Simulation summary

We ran HISS on an O vacancy with added N near the interface of amorphous ZrO2 on amorphous SiO2 (0.3 Å into the amorphous ZrO2 from interface 1) (remark: one site in one model; shallow levels aren't counted; the passivant doesn't stay bonded at the defect; the defect moves or rebonds away from this site; includes a wider rearrangement of the stack; a more oxidized form may be more stable; a charge that is stable in HSE06 wasn't tried in r2SCAN) and found that its stable defect charge at EF − EV = 0, with EV that of a-ZrO₂ is 5 e and its stable charge state at the CBM of amorphous ZrO₂ is -1 e.

We ran hybrid DFT (HSE06) on a Si dangling bond (backed by two N and one O) with added S near the interface of SiO2 on Si3N4 (0.7 Å into the a-Si₃N₄ from interface 2) (remark: one site in one model; one charge is only metastable; a lower structure may be missing; the passivant also bonds to other atoms; a nearby site is lower; a lower state of another sort isn't counted; this method missed its lab check) and found that its thermodynamic charge-state transition energy (+1/0) measured from the valence band top of amorphous Si₃N₄ is -0.04 eV.

We ran DFT (r2SCAN) on a near-interface Ge dangling bond with three Ge back-bonds at GeO₂/Ge(001) (0.9 Å into the Ge from interface 1, total charge 0, reaction: Ge-H → bare Ge + H in a nearby bond) (remark: one path at one site in one model; only H's modes are counted; not checked against measurements) and found that its ΔZPE of the forward barrier for H is -0.060 eV, its forward-barrier shift from zero-point motion with deuterium is -0.042 eV, its ZPVE correction to the reverse reaction barrier with H is -0.042 eV, its zero-point correction to the reverse barrier with deuterium is -0.030 eV, its ZPE correction to the reaction energy (H) is -0.018 eV and its ZPE(final state) − ZPE(initial state), D isotope is -0.013 eV.

When Zr_Hf–Sc_Hf in baddeleyite-type HfO₂ (charge state 0, total spin 1/2, approximate point group C1) is calculated with hybrid DFT (HSE06), the total spin population on the Hf atoms is -0.03 electrons, the total spin population on the O atoms is 1.04 electrons, the total spin population on the Sc atoms is -0.01 electrons and the total spin population on the Zr atoms is 0.00 electrons.

When the band of the antisymmetric N-H stretch of weakly hydrogen-bonded NH2 bonded to Hf and Si (one mode per cell) at the reacting site after the step N-H* + HfCl4 → N-HfCl3* + HCl on a-Si₃N₄ surface model with NH₂ and NH terminations (areal densities of 4.3 and 4.3 nm⁻², respectively) (slab model with a cell area of 1.2 nm²) is calculated with rev-vdW-DF2 (remark: not checked against measurements; one small patch, and a learned potential made the glass; the product may have lower forms), the absolute IR intensity A per cell (E-field perpendicular to the surface) is 5.4 km/mol.

We ran DFT (r2SCAN) on the Hfᵢ defect in zinc-blende BAs (ground-state configuration along the migration path) (remark: not checked against measurements) and found that its algebraically smallest eigenvalue of Pij, the elastic dipole tensor, in the 0 charge state (positive if the crystal expands) is 11.6 eV, its P2 (q = 0), elastic dipole tensor eigenvalue with P1 ≤ P2 ≤ P3 (positive for expansion) is 11.6 eV and its highest principal component of the elastic dipole tensor, P_max (charge state 0, positive for expansion of the host) is 50.0 eV.

We ran RPBE ΔSCF on r2SCAN+rVV10 geometries on a C atom (bonded to 2 H, C and Ga; C-C 1.53 Å, C-Ga 2.05 Å; one of 2 alike) of intact adsorbed GaEt3 on Co(0001) (clean surface) (adsorbed at a surface density of 1.19 × 10¹⁴ per cm²) (remark: not checked against measurements; at best metastable, as a reacted form is lower) and found that its core-level C 1s binding-energy shift (relative to C bonded to 2 H, C and Ga in gaseous GaEt3, after adding the adsorbate-free surface's work function) is -1.45 eV.

We ran DFT (r2SCAN) on the V_Rh–Ar complex in RhAl [Pm3̄m] (Ar coordination: 8 Al + 6 Rh) (remark: not checked against measurements; the small cell strains the interstitial, raising its energy) and found that its vacancy trapping energy of interstitial argon neglecting zero-point energy (positive when trapping is favorable) is 6.19 eV and its binding energy Eb between the vacancy and the Ar interstitial (zero-point vibrations included, positive if binding is favourable) is 6.21 eV.

When a Zn atom (bonded to 4 O; 3.04 Å from the defect) at an O vacancy (charge +2; the missing O was bonded to 3 In; nearest metals In at 2.3 Å, In at 2.7 Å, In at 2.8 Å, Zn at 2.9 Å and Zn at 3.0 Å) in amorphous In-Zn-O with In:Zn = 2:1 is calculated with LAK on r2SCAN geometries (remark: such values missed their lab check; a learned potential made the glass; includes a lasting rearrangement of the glass), the C_Q (e²qQ/h) of ⁶⁷Zn is 24.2 MHz.

When fluorine-doped Ga₂O₃ in the α (R-3c) phase (F on 4.17% of O sites, 2.6×10²¹ F atoms per cm³) (neutral dopants in a periodic supercell, undoped r2SCAN lattice parameters, without SOC) is calculated with HSE06 on r2SCAN geometries (remark: this method missed its lab check), the Drude effective mass in the c direction of the dopant-free host with the same number of electrons in rigid bands is 0.538 m_e and the m_opt,⊥c (undoped host, RBA, matched electron concentration) is 0.501 m_e.

When a single H trapped at an O vacancy in amorphous In–La–O with an In:La cation ratio of 5:1 (mean over sites, Fermi level at the conduction band minimum, against ½O₂ and ½H₂) is calculated with hybrid DFT (HSE06) (remark: a learned potential made the glass; not checked against measurements; some of its traps are shallow in r2SCAN, and may ionise in a larger cell), the charged-state formation energy (q = -1) is 4.53 eV.

We ran r2SCAN+rVV10 on a rearranged form of fluorinated α-Al2O3(1-102), with terminal F and bridging F, after adsorbing 3.3 HF per nm² (in-plane supercell area: 1.22 nm2) (remark: a rebuilt layer, which a real surface needn't reach) and found that its change in the vacuum level from the unmodified surface, with potentials aligned deep in the slab is 0.77 eV.

When Zn on Ga's site next to a vacancy of N in wurtzite GaN [P63mc] (charge +1, spin 1/2, about Cs symmetry, nucleus: N with 4 Ga at 1.90 to 1.98 Å, 1.9 Å from the atom with the most spin, mean of 2 alike) is calculated with hybrid DFT (HSE06) (remark: this charge is never the stable one), the p contribution to the site's PAW-sphere spin magnetisation is 0.021 electrons.

When vanadium substituting for cadmium in zinc-blende CdS is calculated with DFT (r2SCAN), the shortest V–S separation, defect charge +2 is 2.25 Å, the Δr(V) from the lattice site, q = +2 is 0.02 Å, the shortest V–S separation, defect charge 0 is 2.42 Å and the Δr(V) from the lattice site, q = 0 is 0.10 Å.

When the H₂O₂-induced oxidation in water of the In–Sb linkage in an InCl₂(H₂O)–SbH₂ cluster representing InSb (pathway other than the lowest located, oxidation via two or more elementary steps, 3 additional waters treated explicitly, 1 molar etchant) is calculated with ωB97M-V/SMD//B3LYP-D4 (remark: this method missed its lab check; the vibrations don't confirm a saddle; probably too high, as this functional overestimates saddles with a long O-O bond; the metal has fewer neighbors than in many solids, so may react far more easily than its film; the metal may hold too few waters; ωB97M-V's barriers on metals are below measured ones), the Gibbs free energy of activation ΔG‡ at 25 °C for the greatest climb from the reactants or any previously reached minimum is 122.5 kJ/mol.

When the reaction MoH2Cp2* → MoHCp2* + H* on Mo(321) precovered with 6.6 CO per nm² (periodic surface cell of 1.67 square nanometres) is calculated with r2SCAN+rVV10//rev-vdW-DF2 (remark: the same calculation in rev-vdW-DF2 missed its lab check on clean surfaces' barriers; an adsorbate's ring lies on the surface, and has nearly left its metal), the energy barrier for the surface reaction from the adsorbed initial state is 0.39 eV.

We ran harmonic transition-state theory on rev-vdW-DF2 on the reaction Ru(Me-amd)2(CO)2* → Ru(CH3NC(CH3)NCH2)(Me-amd)(CO)2* + H* on Al-terminated RuAl(100) precovered with 1.9 CH3CH(CH2)CH3 per nm² (1.61 nm² cell, Me-amd: N,N'-dimethylacetamidinate) (remark: this method missed its lab check on clean surfaces' barriers; may be too fast, as any rise to the separated fragments isn't counted) and found that its base-10 logarithm of the forward reaction rate constant in s⁻¹ at 200 °C is 1.5, its base-10 logarithm of the forward reaction rate constant in s⁻¹ at 300 °C is 3.4 and its base-10 logarithm of the forward reaction rate constant in s⁻¹ at 400 °C is 4.8.

We ran HISS on B on Be's site in wurtzite BeO [P63mc] (net spin 0 μB at charge -3 and 1 μB at charge -4, in a metastable form at charge -3) (remark: the same atoms are lower as another defect; an unsure charge correction; such values missed their lab check) and found that its Franck–Condon relaxation energy in charge state -3 after a vertical transition from charge state -4 is 1.70 eV, its Huang-Rhys parameter for charge state -3, from the relaxed geometry of charge state -4 is 23, its effective mode energy in charge state -3, one-dimensional -3/-4 configuration coordinate is 67 meV, its Franck–Condon relaxation energy in charge state -4 after a vertical transition from charge state -3 is 1.97 eV, its Huang-Rhys parameter for charge state -4, from the relaxed geometry of charge state -3 is 26 and its effective mode energy in charge state -4, one-dimensional -3/-4 configuration coordinate is 70 meV.

When Zr on La's site in hexagonal La2O3 [P-3m1] (charge -1, atom: O with 1 Zr at 2.13 Å and 4 La at 2.74 to 2.75 Å, 2.1 Å from the defect) is calculated with DFT (r2SCAN), the ground-state partial charge on oxygen from Bader analysis is -1.43 e and the Δq_Bader(O) relative to the pristine bulk is 0.01 e.

When the reaction AlH(CH₃)₂* → AlH(CH₃)* + CH₃* on the Al/Sc termination of Al₃Sc(111) precovered by Br at 8.6 per nm² (periodic surface cell of 1.16 square nanometres) is calculated with optB88-vdW//rev-vdW-DF2 (remark: the same calculation in rev-vdW-DF2 missed its lab check on clean surfaces' barriers; an adsorbed state may be short-lived; no saddle, and the path may rise further), the proposed-path E_max relative to infinitely separated product adsorbates is 1.01 eV.

We ran hybrid DFT (HSE06) on vacant O site in amorphous In–Ga–Zn oxide (In:Ga:Zn = 2:1:2) (EF at the CBM, referenced to ½O₂) (remark: a learned potential made the glass; not checked against measurements) and found that its SD over samples of the formation energy at the ground-state site, q = +2 is 0.20 eV.

When the Auᵢ defect in 4H-SiC [P6₃mc] (polytype 4H, defect charge -1, Si position with 4-fold C coordination at 1.88-1.89 Å) is calculated with DFT (r2SCAN) (remark: such values missed their lab check; the frozen core may make Si's shifts 10 to 20% too large), the Si 2p XPS binding energy shift from the pristine host (initial-state approximation, one atom 1.1 Å away from the defect center) is -0.48 eV, the Si 2p BE(defective) − BE(pristine), initial state only, 2-atom mean for the lower-valued of 2 kinds of site at 2.8 Å from the defect centre is -0.30 eV, the initial-state Si 2p core-level binding energy shift relative to the pristine crystal, averaged over 2 atoms at 2.8 Å from the defect center (higher value of 2 inequivalent site types at that distance) is 0.14 eV, the Si 2p XPS binding energy shift from the pristine host (initial-state approximation, one atom 3.3 Å away from the defect center) is -0.75 eV, the initial-state ΔEB(Si 2p), defective minus perfect crystal, for a single atom 3.6 Å from the defect centre (lower signed value of 2 site types there) is -0.53 eV and the Si 2p BE shift vs. defect-free bulk in the initial-state approximation (single atom 3.6 Å from the defect centre, higher-valued of 2 environments at this distance) is -0.13 eV.

We ran hybrid DFT (HSE06) on Si_Al–S_N in w-AlN (lowest-energy configuration for each charge state) (remark: the pair may not be bound; not checked against measurements) and found that its change in defect formation energy at -1.5% volumetric strain under hydrostatic deformation, charge state +2, Fermi level at the VBM is 194 meV, its change in defect formation energy at +1.5% volumetric strain under hydrostatic deformation, charge state +2, Fermi level at the VBM is -189 meV, its formation energy at -2% (001) biaxial strain relative to the unstrained crystal, charge state +2, Fermi level at the valence band maximum is 54 meV, its formation energy at +2% (001) biaxial strain relative to the unstrained crystal, charge state +2, Fermi level at the valence band maximum is -31 meV, its strain-induced shift in formation energy for the lowest-energy defect orientation, uniaxial stress along [100], -1% strain, q = +2, EF = E_VBM is -15 meV and its strain-induced shift in formation energy for the lowest-energy defect orientation, uniaxial stress along [100], +1% strain, q = +2, EF = E_VBM is -9 meV.

We ran rev-vdW-DF2//r2SCAN+rVV10 on the etch step ClF3(g) → ClF2 (on 2 Au) + F (on 2 Au) (ClF3 breaking its Cl-F bond) on Au (111) surface, no adsorbates (in-plane supercell area: 1.16 nm2) (remark: not checked against measurements) and found that its reaction energy ΔEr from the isolated reactants to the product is -2.53 eV.